Simulation summary

ordered In₀.₅Al₀.₅N (space group Pmc2₁), mobile electrons
functional: PBEsol on HSE06 bands
multivalley density of states effective mass (300 K): 0.22 m_0
effective density of states N_eff at 300 K: 0.26 ×10¹⁹ per cm³
calculated Seebeck coefficient S at 300 K and 1 × 10¹⁸ cm⁻³: -260 μV/K
PF_max (model, 300 K): 10 μW/(cm K²)
high-frequency dielectric constant ε_∞: 5.20
static dielectric constant ε_0: 9.9

ordered GaAs₀.₈₇₅P₀.₁₂₅ (space group F4̄3m), hole carriers
functional: PBEsol on HSE06 bands + SOC
multivalley density of states effective mass (300 K): 0.62 m_0
effective density of states N_eff at 300 K: 1.2 ×10¹⁹ per cm³
calculated Seebeck coefficient S at 300 K and 1 × 10¹⁸ cm⁻³: 380 μV/K
PF_max (model, 300 K): 23 μW/(cm K²)
high-frequency dielectric constant ε_∞: 11.0
static dielectric constant ε_0: 13.0

Ge1 O8 Zr3 (space group I4̄2m), hole carriers
functional: PBEsol on HSE06 bands + SOC
remark: The power factor isn't converged with the carriers' mesh of wavevectors
multivalley density of states effective mass (300 K): 3.4 m_0
effective density of states N_eff at 300 K: 16 ×10¹⁹ per cm³
calculated Seebeck coefficient S at 300 K and 1 × 10¹⁸ cm⁻³: 610 μV/K
PF_max (model, 300 K): 5.4 μW/(cm K²)
high-frequency dielectric constant ε_∞: 4.50
static dielectric constant ε_0: 23.9

2H-MoTe₂, mobile electrons
functional: PBEsol on HSE06 bands + SOC
multivalley density of states effective mass (300 K): 1.8 m_0
effective density of states N_eff at 300 K: 6.1 ×10¹⁹ per cm³
calculated Seebeck coefficient S at 300 K and 1 × 10¹⁸ cm⁻³: -500 μV/K
PF_max (model, 300 K): 30 μW/(cm K²)
high-frequency dielectric constant ε_∞: 14.3
static dielectric constant ε_0: 15.6

SnGe3O8 (space group Immm), holes
functional: PBEsol on HSE06 bands
multivalley density of states effective mass (300 K): 1.4 m_0
effective density of states N_eff at 300 K: 4.1 ×10¹⁹ per cm³
calculated Seebeck coefficient S at 300 K and 1 × 10¹⁸ cm⁻³: 480 μV/K
PF_max (model, 300 K): 4.2 μW/(cm K²)
high-frequency dielectric constant ε_∞: 4.00
static dielectric constant ε_0: 16.1

α-Al₂O₃ (space group R3̄c), mobile electrons
functional: PBEsol on HSE06 bands
multivalley density of states effective mass (300 K): 0.39 m_0
effective density of states N_eff at 300 K: 0.60 ×10¹⁹ per cm³
calculated Seebeck coefficient S at 300 K and 1 × 10¹⁸ cm⁻³: -320 μV/K
PF_max (model, 300 K): 9.9 μW/(cm K²)
high-frequency dielectric constant ε_∞: 3.00
static dielectric constant ε_0: 9.5

Al4SbAs3 (space group P-43m), electrons
functional: PBEsol on HSE06 bands
multivalley density of states effective mass (300 K): 0.21 m_0
effective density of states N_eff at 300 K: 0.24 ×10¹⁹ per cm³
calculated Seebeck coefficient S at 300 K and 1 × 10¹⁸ cm⁻³: -240 μV/K
PF_max (model, 300 K): 12 μW/(cm K²)
high-frequency dielectric constant ε_∞: 9.00
static dielectric constant ε_0: 10.8

B3 MgS, hole carriers
functional: PBEsol on HSE06 bands + SOC
multivalley density of states effective mass (300 K): 3.5 m_0
effective density of states N_eff at 300 K: 17 ×10¹⁹ per cm³
calculated Seebeck coefficient S at 300 K and 1 × 10¹⁸ cm⁻³: 630 μV/K
PF_max (model, 300 K): 8.6 μW/(cm K²)
high-frequency dielectric constant ε_∞: 3.70
static dielectric constant ε_0: 6.3

ordered AlSb₀.₁₂₅As₀.₈₇₅ (space group F4̄3m), mobile electrons
functional: PBEsol on HSE06 bands
multivalley density of states effective mass (300 K): 0.26 m_0
effective density of states N_eff at 300 K: 0.33 ×10¹⁹ per cm³
calculated Seebeck coefficient S at 300 K and 1 × 10¹⁸ cm⁻³: -260 μV/K
PF_max (model, 300 K): 9.8 μW/(cm K²)
high-frequency dielectric constant ε_∞: 8.70
static dielectric constant ε_0: 10.6

spinel ZnGa₂O₄, mobile electrons
functional: PBEsol on HSE06 bands
multivalley density of states effective mass (300 K): 0.28 m_0
effective density of states N_eff at 300 K: 0.37 ×10¹⁹ per cm³
calculated Seebeck coefficient S at 300 K and 1 × 10¹⁸ cm⁻³: -280 μV/K
PF_max (model, 300 K): 5.7 μW/(cm K²)
high-frequency dielectric constant ε_∞: 3.70
static dielectric constant ε_0: 10.7

MgAl₂O₄ spinel, hole carriers
functional: PBEsol on HSE06 bands + SOC
multivalley density of states effective mass (300 K): 15 m_0
effective density of states N_eff at 300 K: 140 ×10¹⁹ per cm³
calculated Seebeck coefficient S at 300 K and 1 × 10¹⁸ cm⁻³: 760 μV/K
PF_max (model, 300 K): 14 μW/(cm K²)
high-frequency dielectric constant ε_∞: 2.80
static dielectric constant ε_0: 7.7

1T-SnSe₂ (space group P3̄m1), mobile electrons
functional: PBEsol on HSE06 bands
multivalley density of states effective mass (300 K): 1.3 m_0
effective density of states N_eff at 300 K: 3.6 ×10¹⁹ per cm³
calculated Seebeck coefficient S at 300 K and 1 × 10¹⁸ cm⁻³: -470 μV/K
PF_max (model, 300 K): 14 μW/(cm K²)
high-frequency dielectric constant ε_∞: 9.70
static dielectric constant ε_0: 17.7

chalcopyrite CuAlS2 (space group I-42d), holes
functional: PBEsol on HSE06 bands + SOC
multivalley density of states effective mass (300 K): 1.2 m_0
effective density of states N_eff at 300 K: 3.2 ×10¹⁹ per cm³
calculated Seebeck coefficient S at 300 K and 1 × 10¹⁸ cm⁻³: 480 μV/K
PF_max (model, 300 K): 9.5 μW/(cm K²)
high-frequency dielectric constant ε_∞: 5.60
static dielectric constant ε_0: 7.5

wurtzite MgTe (space group P6₃mc), mobile electrons
functional: PBEsol on HSE06 bands + SOC
multivalley density of states effective mass (300 K): 0.18 m_0
effective density of states N_eff at 300 K: 0.20 ×10¹⁹ per cm³
calculated Seebeck coefficient S at 300 K and 1 × 10¹⁸ cm⁻³: -240 μV/K
PF_max (model, 300 K): 4.2 μW/(cm K²)
high-frequency dielectric constant ε_∞: 5.00
static dielectric constant ε_0: 7.4

ScRhF6 (space group R-3), holes
functional: PBEsol on HSE06 bands + SOC
remark: At their thermal speed the carriers would travel less than 0.5 nm between collisions, so transport in bands, which the calculation assumes, doesn't hold
multivalley density of states effective mass (300 K): 16 m_0
effective density of states N_eff at 300 K: 160 ×10¹⁹ per cm³
calculated Seebeck coefficient S at 300 K and 1 × 10¹⁸ cm⁻³: 800 μV/K
PF_max (model, 300 K): 1.5 μW/(cm K²)
high-frequency dielectric constant ε_∞: 2.60
static dielectric constant ε_0: 6.4

2H-WSe2 (space group P63/mmc), holes
functional: PBEsol on HSE06 bands + SOC
multivalley density of states effective mass (300 K): 0.83 m_0
effective density of states N_eff at 300 K: 1.9 ×10¹⁹ per cm³
calculated Seebeck coefficient S at 300 K and 1 × 10¹⁸ cm⁻³: 440 μV/K
PF_max (model, 300 K): 43 μW/(cm K²)
high-frequency dielectric constant ε_∞: 11.0
static dielectric constant ε_0: 11.2

CuAu-ordered GaAlAs2 (space group P-4m2), electrons
functional: PBEsol on HSE06 bands + SOC
multivalley density of states effective mass (300 K): 0.29 m_0
effective density of states N_eff at 300 K: 0.39 ×10¹⁹ per cm³
calculated Seebeck coefficient S at 300 K and 1 × 10¹⁸ cm⁻³: -290 μV/K
PF_max (model, 300 K): 30 μW/(cm K²)
high-frequency dielectric constant ε_∞: 9.50
static dielectric constant ε_0: 11.5

anatase TiO2 (space group I41/amd), holes
functional: PBEsol on HSE06 bands
remark: The power factor isn't converged with the carriers' mesh of wavevectors
multivalley density of states effective mass (300 K): 4.0 m_0
effective density of states N_eff at 300 K: 20 ×10¹⁹ per cm³
calculated Seebeck coefficient S at 300 K and 1 × 10¹⁸ cm⁻³: 610 μV/K
PF_max (model, 300 K): 16 μW/(cm K²)
high-frequency dielectric constant ε_∞: 5.40
static dielectric constant ε_0: 52.6

chalcopyrite CdSnP₂ (space group I4̄2d), mobile electrons
functional: PBEsol on HSE06 bands
multivalley density of states effective mass (300 K): 0.089 m_0
effective density of states N_eff at 300 K: 0.067 ×10¹⁹ per cm³
calculated Seebeck coefficient S at 300 K and 1 × 10¹⁸ cm⁻³: -160 μV/K
PF_max (model, 300 K): 18 μW/(cm K²)
high-frequency dielectric constant ε_∞: 10.1
static dielectric constant ε_0: 12.7

wakefieldite (YVO₄), mobile electrons
functional: PBEsol on HSE06 bands
multivalley density of states effective mass (300 K): 1.1 m_0
effective density of states N_eff at 300 K: 3.1 ×10¹⁹ per cm³
calculated Seebeck coefficient S at 300 K and 1 × 10¹⁸ cm⁻³: -460 μV/K
PF_max (model, 300 K): 2.9 μW/(cm K²)
high-frequency dielectric constant ε_∞: 3.80
static dielectric constant ε_0: 11.5

zinc-blende AlAs (space group F4̄3m), mobile electrons
functional: PBEsol on HSE06 bands
remark: The power factor isn't converged with the carriers' mesh of wavevectors
multivalley density of states effective mass (300 K): 0.74 m_0
effective density of states N_eff at 300 K: 1.6 ×10¹⁹ per cm³
calculated Seebeck coefficient S at 300 K and 1 × 10¹⁸ cm⁻³: -400 μV/K
PF_max (model, 300 K): 34 μW/(cm K²)
high-frequency dielectric constant ε_∞: 8.40
static dielectric constant ε_0: 10.4

2H-AgAlO₂, hole carriers
functional: PBEsol on HSE06 bands
multivalley density of states effective mass (300 K): 17 m_0
effective density of states N_eff at 300 K: 180 ×10¹⁹ per cm³
calculated Seebeck coefficient S at 300 K and 1 × 10¹⁸ cm⁻³: 770 μV/K
PF_max (model, 300 K): 30 μW/(cm K²)
high-frequency dielectric constant ε_∞: 5.10
static dielectric constant ε_0: 9.7

ordered GaAs₀.₂₅P₀.₇₅ (space group P4̄3m), hole carriers
functional: PBEsol on HSE06 bands + SOC
multivalley density of states effective mass (300 K): 0.75 m_0
effective density of states N_eff at 300 K: 1.6 ×10¹⁹ per cm³
calculated Seebeck coefficient S at 300 K and 1 × 10¹⁸ cm⁻³: 410 μV/K
PF_max (model, 300 K): 23 μW/(cm K²)
high-frequency dielectric constant ε_∞: 9.80
static dielectric constant ε_0: 11.8

CuAu-ordered GaAs₀.₅P₀.₅ (space group P4̄m2), mobile electrons
functional: PBEsol on HSE06 bands
multivalley density of states effective mass (300 K): 0.36 m_0
effective density of states N_eff at 300 K: 0.54 ×10¹⁹ per cm³
calculated Seebeck coefficient S at 300 K and 1 × 10¹⁸ cm⁻³: -320 μV/K
PF_max (model, 300 K): 13 μW/(cm K²)
high-frequency dielectric constant ε_∞: 10.4
static dielectric constant ε_0: 12.5